r²SCAN run on diffusion of the Ir vacancy along the metastable form of the coincidence interface of IrAl(110) with O-terminated α-quartz SiO2(0001), domain-matched at 10:6 surface unit cells, 0° twist, SiO2 carrying strains of 1.4% and -0.6% (remark: this method missed its lab check; an idealized interface; the clean interface may be only metastable) finished: segregation energy referenced to the identical defect in bulk IrAl (negative values favor segregation) = -0.99 eV
GGA-PBEsol run on diffusion of the interstitial N along the Σ3 (111)[1-10] symmetric tilt grain boundary in CsCl-type IrAl (remark: not checked against measurements) finished: segregation energy referenced to the identical defect in bulk IrAl (negative values favor segregation) = -2.35 eV